Simulation summary

* amorphous Ga-Zn oxide (Ga:Zn = 5:1), Ga atom (bonded to 4 O; 2.95 Å from the defect) at interstitial H (charge +1; as a hydroxyl; nearest metals Ga at 2.3 Å, Zn at 2.3 Å, Ga at 2.7 Å, Ga at 3.0 Å and Ga at 3.6 Å): HSE06 on r²SCAN geometries (remark: such values missed their lab check; a learned potential made the glass) ⁷¹Ga quadrupole coupling constant (C_Q) 22.9 MHz
* V_O + NH near the interface of a-SiO2 on a-InGaZnO4 (model no. 2), d_int = 1.3 Å (in a-InGaZnO4, from interface #2): DFT-HSE06 (remark: one site in one model; a lower structure may be missing; the passivant doesn't stay bonded at the defect; includes a wider rearrangement of the stack; an unsure charge correction; not checked against measurements) ΔE_pass vs. gas-phase N2 and H2 molecules, negative if exothermic, EF at the mid-gap of a-InGaZnO4 -2.16 eV, NH3 passivation energy with H2 as by-product, negative when exothermic, Fermi level mid-gap in amorphous InGaZnO4 -1.05 eV